PBE0-D3(BJ)//ωB97X-D3(BJ) predicts that the gas-phase dissociation CoCp(C2Me2) → Co(C2Me2) + Cp (C2Me2: 2-butyne) (remark: not checked against measurements; a ground state's spin is unsure) has a bond dissociation energy at 0 K of 4.03 eV.
RPBE predicts that C diffusion along the coherent interface of Ir(111) with Ru(0001) (1:1 coincidence cell, rotation angle 0°, Ru strained by 0.5% and 0.5%) (remark: the same calculation in r2SCAN missed its lab check; an idealized interface) has an energy of the substitutional C above the most stable state of C there of 1.89 eV and an energy of the interstitial C above the most stable state of C there of 0.00 eV.
PBEsol on r2SCAN geometries gives amorphous TiN with one added In atom (relaxation started from the biggest holes in the network, averaged over sites) (remark: the same calculation in r2SCAN missed its lab check; a learned potential made the glass; the glass settled further at some sites; single hops understate the barrier to diffusion) a solution energy at the easiest hop's saddle (against bulk In) of 4.35 eV.
PBEsol ΔSCF on r2SCAN+rVV10 geometries predicts that a surface Zn atom (bonded to 3 O, and to Cl of the adsorbate; 1.4 Å below the adsorbate-free surface's top heavy atom; one of 2 alike) beside reacted HCl (split into Cl (on Zn) and H (on O)) on hydroxylated wurtzite ZnO(0001) surface with 5.6 OH per nm² in bridge sites (adsorbate coverage of 0.92 per nm²) (remark: its lab check passed, but had no case like this; the slab has an unscreened polarization field; the slab's own field lowers the top's lines by roughly 0.2 eV against the substrate's; other products may be lower) has a core-level Zn 2p3/2 binding-energy shift (relative to the substrate's own line) of 0.45 eV.
rev-vdW-DF2 gives the band of the Si-O stretch of OH bonded to Si (mixed with the motion of the slab's own bonds; 5 modes per cell) at the reacting site after the step O-SiMe3* + Si2Cl6 → O-Si(SiCl3)Cl2* + SiMe3Cl (earlier: SiMe3(NMe2) binds at O-H and loses NMe2 as HNMe2; SiCl3 = trichlorosilyl) on α-cristobalite SiO2(101) with a single-silanol density of 4.9 nm⁻² (1.6 nm² per periodic cell) (remark: such values missed their lab check in r2SCAN+rVV10; the product may have lower forms) a harmonic wavenumber (intensity-weighted mean) of 938 cm-1.
DFT-HSE06 predicts that interstitial H near the interface of Al2O3 on Ge(001) (7.0 Å into the Ge from interface 2, the lower (001) face of Ge against Al2O3, bonded to 2 Ge at charge +1, bonded to 1 Ge at charge -1, Fermi level at the VBM of Ge, against H2 molecules) (remark: one site in one model; not checked against measurements) has a formation energy (charge +1) of 1.29 eV, a formation energy (charge 0) of 1.85 eV and a formation energy (charge -1) of 1.93 eV.
r2SCAN+rVV10 predicts that monolayer NbOCl2 (NbOI2 type) (ε_halogen-bridged = +4%, other axis fixed, relaxed from a polar start) (remark: not checked against measurements) has a valence band maximum relative to the vacuum above (at X) of -6.163 eV and a conduction band minimum relative to the vacuum above (at Y) of -5.219 eV.
PBEsol on r2SCAN+rVV10 geometries gives a shorted capacitor of polar (Pca21) Hf0.5Zr0.5O2 (001) between Si-ended CoSi2(001) electrodes (8 cation planes thick, ordered alloy, fluorite-type CoSi2 strained to fit the film, abrupt single-domain model, polarization counted from cubic fluorite, with 1/2 O removed and 1/2 N added for each outermost cation at its top interface, at the top electrode) (remark: the same calculation in r2SCAN+rVV10 missed its lab check; the electrode is strained by up to 5.1%; includes any change in the interface's bonding) a change in the electron barrier on polarization switching (pointing away from the electrode minus toward it) of -0.49 eV.
DFT-r2SCAN predicts that a hydrogen–lanthanum defect pair (H_i–La_Zr) in ordered Hf0.5Zr0.5O2 (Pc, #7) (ordered alloy, lowest-energy configuration for each charge state) (remark: not checked against measurements) has a lowest principal value of the elastic dipole (positive if it expands the crystal) (charge -2, Fermi level at the valence band top) of 13.2 eV, a middle principal value of the elastic dipole (positive if it expands the crystal) (charge -2, Fermi level at the valence band top) of 18.3 eV and a highest principal value of the elastic dipole (positive if it expands the crystal) (charge -2, Fermi level at the valence band top) of 31.9 eV.
optB88-vdW//rev-vdW-DF2 predicts that the ligand-loss step in which adsorbed Al(N(CH3)2)(EtCp) sheds its EtCp ring, which stays adsorbed, leaving Al(N(CH3)2)*, on the NiAl(110) surface terminated by both Al and Ni (remark: the same calculation in rev-vdW-DF2 missed its lab check; no saddle was found on the path) has an energy of the proposed path's top above the adsorbed reactant of 1.06 eV.
LC-ωPBE-D3(BJ)/SMD//B3LYP-D4 gives the aqueous-phase oxidation of Si(OH)F-Si at its Si-Si bond (edge site, H-passivated Si10 cluster, (100) model) by peracetic acid with HF (1 mol dm⁻³ preassociated etchant, 3 further water molecules treated explicitly, oxidation in more than one elementary step) (remark: this method missed its lab check; the change with temperature is unreliable) a log10 of the Eyring rate per bond in s⁻¹ (80 °C, 1 mol/L of preassociated etchant) of 0.0.
PBEsol on HSE06 geometries predicts that a vanadium interstitial defect in zinc-blende Si0.5Ge0.5 (an ordered alloy, charge 0, spin 1/2, about C3v symmetry, nucleus: Si with 4 Ge at 2.38 to 2.42 Å and 1 V at 2.53 Å, 2.53 Å from the atom with the most spin) (remark: the ground state is unsure; the isotropic part lacks core polarization) has an isotropic ²⁹Si hyperfine coupling a of 15.4 MHz and an axial ²⁹Si hyperfine coupling b (A∥ = a + 2b) of -0.45 MHz.
DFT-PBEsol predicts that Cu on W's site at the ⟨100⟩ edge dislocation in W (Im-3m) (Burgers vector ⟨100⟩, line along ⟨011⟩, glide plane (011), one defect per 8.9 Å of line) has a distance from Cu to its nearest atom (in the bulk) of 2.73 Å and a Löwdin charge of Cu (in the bulk) of 0.65 e.
DD-r2SCAN + one-dimensional multiphonon theory with HSE06 coupling predicts that a vacancy–magnesium defect pair (V_Ga–Mg_Ga) in beta-gallium oxide (C2/m, #12) (first Ga site 4-coordinate by O, mean 1.84 Å, second Ga site 6-coordinate by O, mean 2.00 Å, spin-only moments 2 μB (charge -2) and 1 μB (charge -3), charge -3 in a higher-lying local minimum) (remark: the pair isn't bound at some charges; its two charges lie on unlike sites; such values missed their lab check badly, and real capture can be far faster) has a direct multiphonon capture cross-section at 300 K (electron capture at charge -2) of 5.3e-20 cm².
TASK predicts that oxygen vacancy with 2 incorporated hydrogen atoms near the interface of amorphous HfO2 on amorphous Al2O3 (0.1 angstroms inside the Al2O3 (amorphous) from interface 1) (remark: one site in one model; a metastable level in HSE06; the same calculation in HSE06 missed its lab check) has a transition level above valence band of amorphous HfO2 (+1/0) of 1.57 eV.
ωB97X-D3(BJ) gives the insertion channel of the gas-phase GeH2 + Si(CH3)4 reaction leading to CH3GeH2Si(CH3)2CH3 a Si-C distance (reacting bond in the first reactant) of 1.88 Å, a Si-C Mayer bond order (reacting bond in the first reactant) of 1.12 and a Hirshfeld charge on the Si in the first reactant of 0.39 e.
rev-vdW-DF2 predicts that an ordered monolayer of the amine C10H6F17N (R-NH2 → RNH2*, R = 1H,1H,2H,2H-perfluorodecyl) on clean monoclinic ZrO2(-111) (grafting density 3.38 molecules/nm², 3 per simulation cell) (remark: this kind of calculation missed its lab check; such tilts were far too large) has a mean tilt of the tails from the surface normal of 34.7 degrees.
r2SCAN+rVV10 predicts that the etch step (*Si)3SiBr + Cl(g) → Si-Cl-Si, with the radical bridging the two atoms whose bond has parted (Cl• breaking the Si-Si back bond) on Si(111), with one Br on each top Si atom (1.15 nm² cell) (remark: not checked against measurements; the gas has taken charge in one state, which semilocal DFT tends to put too low; without the halogen atom's spin-orbit coupling) has an adsorption energy before reaction (negative if bound) of -0.49 eV.
DFT-r2SCAN predicts that a Ga atom (bonded to 4 O; 3.66 Å from the defect) at interstitial H (charge +1; as a hydroxyl; nearest metals Ga at 2.3 Å, In at 2.4 Å, Ga at 2.5 Å, In at 2.7 Å and Ga at 2.8 Å) in a-InGaO (In:Ga = 1:5) (remark: such values missed their lab check; a learned potential made the glass) has a quadrupole coupling C_Q of ⁷¹Ga of 26.3 MHz and a field-gradient asymmetry η of 0.60.
DFT-HSE06 gives C on O's site next to Zr on Hf's site in HfO2 (Pca21) (charge -1, spin 1/2, on the O site with 4 Hf at a mean 2.18 Å, about C1 symmetry, nucleus: Hf with 7 O at 2.04 to 2.25 Å, 4.22 Å from the atom with the most spin) (remark: this charge is never the stable one; the electron may be partly the host's own; the isotropic part lacks core polarization) a principal ¹⁷⁷Hf hyperfine value (smallest in size) of 8.77 MHz, a principal ¹⁷⁷Hf hyperfine value (middle in size) of 9.30 MHz and a principal ¹⁷⁷Hf hyperfine value (largest in size) of 10.8 MHz.
ωB97X-D3(BJ) gives the gas-phase reaction Mo(MeCp)(CO)(NO) + Si(OH)(OSiH3)3 → MoH(OSi(OSiH3)3)(MeCp)(CO)(NO) (second reactant: a molecular model of a lone silanol; surface modeled: silica) a Hirshfeld charge on the Mo in the first reactant of 0.43 e, a H-O distance (reacting bond in the second reactant) of 0.96 Å and a H-O Mayer bond order (reacting bond in the second reactant) of 0.93.
DFT-HSE06 predicts that rhodium replacing dysprosium in dysprosium oxide (Ia-3, #206) (substitutional site 8a, coordination number 6 with O ligands, mean bond length at the site 2.28 Å) has a zero phonon line (electron capture at charge +1) of 3.68 eV, a relaxation energy (electron capture at charge +1) of 0.81 eV, a mean phonon energy (electron capture at charge +1) of 69 meV, a lower bound on the Huang Rhys factor (electron capture at charge +1) of 11.8, a classical barrier to nonradiative capture (electron capture at charge +1) of 2.52 eV and an emission peak if radiative (electron capture at charge +1) of 2.86 eV.
DFT-r2SCAN predicts that interstitial C in Nb2N (P-31m) (most stable site, C takes a site of N and pushes that atom out, C next to 6 Nb, host N displaced off the lattice sites, C taken from CH4 with release of H2) (remark: not checked against measurements; the lowest interstitial has a host atom off its site, which may take a high barrier to reach; in the undisturbed crystal it would dissolve less, bind to vacancies more strongly and perhaps move faster) has a solution energy (without zero-point energy) of 0.75 eV and a solution energy (with zero-point energy) of 0.20 eV.
harmonic transition-state theory on r2SCAN+rVV10//rev-vdW-DF2 predicts that the decomposition of adsorbed SiH3I to adsorbed SiH3 and adsorbed I on silicon-terminated HfSi(210) (indexed with b < c < a) (remark: the same calculation in rev-vdW-DF2 missed its lab check on barriers; it probably has a faster way to split; no saddle was found on the path) has a log10 of the backward rate constant in s⁻¹ (300 °C, per site at unit coverages) of 11.2 and a log10 of the reaction probability per collision from the gas (300 °C) of 0.0.
r2SCAN+rVV10//rev-vdW-DF2 gives hfac ligand decomposition on Rh(100) (hfac* → CF3C(O)CC(CF3)O* + H*) (hfac: hexafluoroacetylacetonate) (remark: the same calculation in rev-vdW-DF2 missed its lab check) an activation barrier from the adsorbed reactant of 0.54 eV.
DFT-r2SCAN predicts that F at a vacancy of Ni near Ni on Al's site in Ni2Al3 (P-3m1, #164) (replacing one 1a Al atom) has a distance from the F defect atom to the nearest Ni site of the perfect lattice of 1.13 Å.
DFT-r2SCAN gives Mo_Sn-doped Zn2SnO4 (P4122) at 6.25% Sn-site occupancy, 7.7×10²⁰ cm⁻³ (periodic charge-neutral doping, pristine r2SCAN lattice constants, SOC not included) (remark: not checked against measurements; other states lie between the host-like edges) a computed change in the band gap on doping (between the host-like band edges) of 0.082 eV.
HSE06 ΔSCF on r2SCAN geometries predicts that an In atom (with a share of the trapped electrons; neighbours O at 2.09, 2.18, 2.19 and 2.33 Å; nearest metal Ga at 2.96 Å; 1.95 Å from the defect) at an O vacancy (charge 0; the missing O was bonded to 3 In and 1 Ga; nearest metals Ga at 1.8 Å, In at 2.0 Å, In at 2.0 Å, In at 2.8 Å and In at 3.6 Å) in a-InGaO (In:Ga = 1:2) (remark: not checked against measurements; a learned potential made the glass) has a core-level In 3d binding-energy shift (relative to its element's mean in the defect-free film) of -0.52 eV.
HSE06-D3(BJ)//r2SCAN+rVV10 predicts that the etch step CH3F(g) → CH3 (on 1 Si) + F (on 1 Si) (CH3F breaking its C-F bond) on bare 4H-SiC (11-20) slab (1.07 nm² slab cell) (remark: not checked against measurements) has an energy of the same dissociation (from the separated reactants to its lowest product found, which may be bonded otherwise than in the equation) of -4.33 eV.
DFT-r2SCAN gives an O atom (bonded to 1 In, 1 Ga and 2 Zn; 3.78 Å from the defect) at an O vacancy (charge +2; the missing O was bonded to 4 Zn; nearest metals Zn at 2.1 Å, Zn at 2.6 Å, Zn at 2.8 Å, Zn at 2.9 Å and Ga at 3.5 Å) in amorphous indium gallium zinc oxide with an atomic ratio of In:Ga:Zn = 1:3:6 (remark: such values missed their lab check; a learned potential made the glass) a quadrupole coupling C_Q of ¹⁷O of -2.86 MHz and a field-gradient asymmetry η of 0.68.
DLPNO-CCSD(T)/CBS//B3LYP-D4 plus ωB97M-V/SMD solvation gives the aqueous cleavage of the Si-H bond of SiH2(SiH3)-H (a cluster model of silicon) by HF2⁻ with NH4⁺ (3 further explicit waters, etchant at 1 mol/L, its parts already together, associative path) (remark: this method missed its lab check; the change with temperature is unreliable) a log10 of the Eyring rate per bond in s⁻¹ (80 °C, 1 mol/L of preassociated etchant) of -1.1.
optB88-vdW//rev-vdW-DF2 predicts that the reaction Sc(MeCp)3* → Sc(MeCp)2* + (MeCp)* on Al/Sc-terminated Al3Sc(111) precovered with 3.4 C2H5 per nm² (slab cell with a surface area of 2.03 nm²) (remark: the same calculation in rev-vdW-DF2 missed its lab check on clean surfaces' barriers; the barrier may be too high, as the path starts above the reactants' lowest state; only an estimate, as no saddle converged; the clean surface's value is doubtful) has an energy of the transition state less that on the clean surface, both relative to the gas of 1.20 eV.